Q: What does LAK give for In5GaNAs5 (Cm, #8) (pressurized to 6 GPa)?
A: The D(E) averaged from about 0.4 eV below to about 0.4 eV above EF is 0.067 states/eV per atom.

Q: What does TM give for CoNiB2 (Amm2, #38)?
A: The D(E) averaged from about 0.2 eV below to about 0.2 eV above EF is 0.501 states/eV per atom and the average Fermi velocity is 3.378 10⁵ m/s.

Q: What does EAM (force field) give for ZrCoNi6 (P4/mmm, #123)?
A: The single-crystal elastic constant C44 is 103.2 GPa, the Poisson's ratio (Voigt–Reuss–Hill average) is 0.325, the longitudinal wave speed cL in a polycrystal is 5.302 km/s, the transverse acoustic velocity vT in polycrystalline form is 2.699 km/s and the elastic Debye temperature θD is 395.6 K.

Task: estimate the DFT-r2SCAN result for MgGa2Te4 (I422, #97) (pressurized to 4 GPa).
Answer: unit-cell parameter a 7.637 Å, c lattice constant 6.512 Å, density ρ 5.895 g/cm^3, average nearest-neighbor distance ⟨dNN⟩ 2.696 Å, minimum first-shell distance around Te 2.608 Å and longest Te bond length in the first coordination shell 2.608 Å

Task: estimate the DFT-PBEsol result for HfCrAl6 (P4/mmm, #123).
Answer: E_f -0.3 eV per atom

Q: What does rev-vdW-DF2 give for Nb2GeSe2 (R-3m, #166)?
A: The cell volume per atom is 21 Å³ per atom.

Task: estimate the rVV10 result for USSe (Pnma, #62) (+1% uniaxial strain parallel to [100]).
Answer: cell volume per atom 23 Å³ per atom

Q: What does SCAN0 give for ordered BaTe0.5Se0.5 (P4/mmm, #123)?
A: The computed E_gap is 2.5 eV.

Q: What does DFT-HSE06 give for TlInSe (C2/m, #12)?
A: The computed E_gap is 0.0 eV.

Task: estimate the MACE-MPA-0 (machine-learned potential) result for In2PbMgCl6 (R-3) (remark: without LO-TO splitting).
Answer: highest optical phonon frequency at Γ 226 1/cm

Q: What does MS1 give for NiAgCu5 (R3m, #160)?
A: The D(E) averaged from about 0.2 eV below to about 0.2 eV above EF is 0.438 states/eV per atom.

Task: estimate the GLLB-SC result for GaAl2Sb3 (P3m1, #156).
Answer: hole effective mass mh* harmonically averaged over directions 0.142 m_0

Q: What does MACE-MPA-0 (machine-learned potential) give for SnCd2STe2 (C2/m, #12)?
A: The wavenumber of the lowest-lying optical phonon at the Brillouin zone centre (negative if imaginary) is -70.92 1/cm.

Task: estimate the mBEEF result for ordered Mg0.5Zn0.5SiP2O8 (C2/m, #12) (remark: doubtful: it includes the strain energy of another functional's geometry).
Answer: E_f -2.6 eV per atom

Task: estimate the DFT-r2SCAN result for ordered Mg0.125Zn0.875O (Cm, #8) (-0.8% equibiaxial strain in (100)).
Answer: cell volume per atom 12 Å³ per atom

Task: estimate the DFT-PBEsol result for Ru4IrRhSi2 (P-4m2, #115).
Answer: D(E) averaged from about 0.2 eV below to about 0.2 eV above EF 1.079 states/eV per atom